Simulation summary

Compound, Space group, Functional, Lowest optical phonon frequency at Γ (imaginary shown as negative) [cm-1]
PbTiO3, Pm-3m, LDA, -131.7